First-principles data

| Crystal | Symmetry | System | Functional | Result |
|---|---|---|---|---|
| TiCo6Ge3Si3 | P3m1, no. 156 | biaxial ε_∥ = -3%, (0001) plane | DFT-PBEsol | density of states within about 0.4 eV of the Fermi energy 0.716 states/eV per atom; spin polarization around the Fermi energy -0.66 %; maximum local spin moment 0.162 Bohr magnetons; energy difference ΔE with respect to the unstrained lattice 28.68 meV/atom; mean in-plane stress σ_∥ (positive = tensile) -13.78 GPa |
| LaIr3 | R-3m, no. 166 | P = 8 GPa | DFT (LDA) | density of states within about 0.4 eV of the Fermi energy 0.870 states/eV per atom |